Calculated properties

At the HSE12s level, the (10-11) face of RuPt [R-3m, No. 166] (9.3 Å film) (remark: doubtful: it includes the strain energy of another functional's geometry) shows a surface energy γ of 2.4 J/m2.

According to r2SCAN meta-GGA, Cu4CrFeSi2Se8 [Amm2] has a formation energy from the elements of -0.4 eV atom⁻¹.

According to BEEF-vdW, the (10-10) face of In2Sn7 [P-31m, No. 162] (19.7 Å film) (remark: doubtful) has a density of states N(E) averaged over approximately EF ± 0.2 eV of 0.543 states/eV per atom.

At the HSE06 hybrid DFT level, a P substitutional on O (P_O) (2-fold site) in PdHgRh2O6 [Cmmm, No. 65] (1 in 18) shows a density of states N(E) averaged over approximately EF ± 0.4 eV of 0.389 states/eV per atom.